DFT results

Compound	Space group	System	Theory	Lowest empty surface level below the bottom of the conduction band [eV]	Isotropic part of the surface stress tensor (positive for tension) [N/m]
FeGa2Se4	I-4	(001) slab, a half-occupied layer of Ga termination above 2 Se	r2SCAN	0.29	1.2
MnO8Ta2Zn2	C2/c	(010) slab, 4 O termination above 2 O	r2SCAN+U	0.63	0.9